A substitutional F impurity at the O site (F_{O}) in Be4O7Zn3 in #173 was studied in a hydrogen-like model (on r2SCAN's band mass) (remark: a hydrogen-like estimate), where its deepest defect energy level above the VBM or below the CBM, whichever is closer (DFT-HSE06) equals 0.08 eV and its impurity donor depth below the bottom of the conduction band with the HSE06 hybrid functional equals 0.08 eV.
A substitutional Br impurity at the Te site (Br_{Te}) in BiSb7Te12 in #12 was studied in a hydrogen-like model (on r2SCAN+rVV10's band mass) (remark: a hydrogen-like estimate), where its deepest defect energy level above the VBM or below the CBM, whichever is closer (DFT-HSE06) equals 0.00 eV and its EC − ED for Br (HSE06) equals 0.00 eV.
A substitutional F impurity at the O site (F_{O}) in NbO10V3 in #115 was studied in the study of a defect in HSE06 (in r2SCAN+rVV10's lattice), where its deepest defect energy level above the VBM or below the CBM, whichever is closer (DFT-HSE06) equals 0.46 eV and its impurity donor depth below the bottom of the conduction band with the HSE06 hybrid functional equals 0.46 eV.
A substitutional Br impurity at the S site (Br_{S}) in β-tin monosulfide was studied in a hydrogen-like model (on r2SCAN+rVV10's band mass) (remark: a hydrogen-like estimate), where its deepest defect energy level above the VBM or below the CBM, whichever is closer (DFT-HSE06) equals 0.00 eV and its EC − ED for Br (HSE06) equals 0.00 eV.
F on O's site in In2Ti2O7 in C2/m was studied in the study of a defect in HSE06 (with r2SCAN's lattice and size correction), where its deepest defect energy level above the VBM or below the CBM, whichever is closer (DFT-HSE06) equals 0.70 eV and its impurity donor depth below the bottom of the conduction band with the HSE06 hybrid functional equals 0.70 eV.
A substitutional Hf impurity at the Ga site (Hf_{Ga}) in GaO6SbSr2 in #87 was studied in a hydrogen-like model (on r2SCAN's band mass) (remark: a hydrogen-like estimate), where its deepest defect energy level above the VBM or below the CBM, whichever is closer (DFT-HSE06) equals 0.01 eV and its EC − ED for Hf (HSE06) equals 0.01 eV.
Within a hydrogen-like model (on r2SCAN+rVV10's band mass), a substitutional Si impurity at the Ga site (Si_{Ga}) in Ga4Sb2SnTe in #121 (remark: a hydrogen-like estimate) is found to have a deepest defect energy level above the VBM or below the CBM, whichever is closer (DFT-HSE06) of 0.00 eV and an EC − ED for Si (HSE06) of 0.00 eV.
Within a hydrogen-like model (on r2SCAN+rVV10's band mass), a substitutional F impurity at the O site (F_{O}) in GeHfNa2O5 in #14 (remark: a hydrogen-like estimate) is found to have a deepest defect energy level above the VBM or below the CBM, whichever is closer (DFT-HSE06) of 0.04 eV and an impurity donor depth below the bottom of the conduction band with the HSE06 hybrid functional of 0.04 eV.
Within a hydrogen-like model (on r2SCAN's band mass), a substitutional La impurity at the Cd site (La_{Cd}) in Cd5O6Zn in #12 (remark: a hydrogen-like estimate) is found to have a deepest defect energy level above the VBM or below the CBM, whichever is closer (DFT-HSE06) of 0.00 eV and an EC − ED for La (HSE06) of 0.00 eV.
La on Ca's site in Ca2CdO3 in Cmcm was studied in a hydrogen-like model (on r2SCAN's band mass) (remark: a hydrogen-like estimate), where its deepest defect energy level above the VBM or below the CBM, whichever is closer (DFT-HSE06) equals 0.07 eV and its EC − ED for La (HSE06) equals 0.07 eV.
Within a hydrogen-like model (on r2SCAN's band mass), La on Ca's site in Ca3SiO in Pnma (remark: a hydrogen-like estimate) is found to have a deepest defect energy level above the VBM or below the CBM, whichever is closer (DFT-HSE06) of 0.00 eV and an EC − ED for La (HSE06) of 0.00 eV.
Interstitial H in CeHf3O8 in P-1 was studied in the study of a defect in HSE06 (with r2SCAN's lattice and size correction), where its deepest defect energy level above the VBM or below the CBM, whichever is closer (DFT-HSE06) equals 0.76 eV, its depth of the hydrogen interstitial donor level below the conduction band edge, from HSE06 equals 0.76 eV and its HSE06 ΔE_form(H_i, q = +1) at the top of the valence band with the chemical potential taken from H2 gas equals -2.03 eV.
F on O's site in Zn3BeO4 in I-42m was studied in a hydrogen-like model (on r2SCAN's band mass) (remark: a hydrogen-like estimate), where its deepest defect energy level above the VBM or below the CBM, whichever is closer (DFT-HSE06) equals 0.05 eV and its impurity donor depth below the bottom of the conduction band with the HSE06 hybrid functional equals 0.05 eV.